crystal  symmetry  theory  result  experimental value
Ra3In2O5Cl2  I4/mmm  r²SCAN  O-p weight at the VB edge 94 %  -
GdIr2B2  I4/mmm  r²SCAN  formation enthalpy -0.75 eV per atom  -
EuTa2O6  P4/mmm  r²SCAN  net magnetic moment μ 0.00 μB per atom  -
BaMnO2  Cmcm  r²SCAN+rVV10  formation enthalpy -2.46 eV per atom  -
Mn2Nb2O9  P1  r²SCAN+U  formation enthalpy -2.42 eV per atom  -
Fe2(OH)3Br  Pm  r²SCAN+rVV10  net magnetic moment μ 0.00 μB per atom  -
Rb3LaCl6  Fm-3m  r²SCAN  net magnetic moment μ 0.00 μB per atom  -
Ir3Ge7  Im-3m  PBE  density 10.63 g/cm^3; decomposition energy (negative if stable) -25 meV/atom; cohesion energy 5.07 eV per atom; D(EF) 0.14 per eV per atom  -
Ca4LaAg3  I4/mcm  r²SCAN  formation enthalpy -0.23 eV per atom  -
SrCa(BH4)3F  C2221  r²SCAN  atomic volume 10.1 Å³/atom  -
Na2(OH)2·H2O  Amm2  r²SCAN+D3  net magnetic moment μ 0.00 μB per atom  -
α-boron  R-3m  PBE  formation enthalpy 0.00 eV per atom  B (amorphous): formation enthalpy 3.8 kJ/mol, or 0.0394 eV/atom (298.15 K, relative to crystalline boron)
stannite copper manganese tin sulfide  -  r²SCAN  spin polarisation of the current along its most favourable direction 0.0 %; maximal altermagnetic spin-splitting energy 0.00 eV; average AM spin splitting 0.000 eV  -
KVOF3  Amm2  r²SCAN+rVV10  net magnetic moment μ 0.00 μB per atom  -
La3Ni2Pd2Zn4  Immm  r²SCAN  atomic volume 19.4 Å³/atom  -
K2MnS2  Ibam  PBE  calculated minimum direct energy gap 2.12 eV  -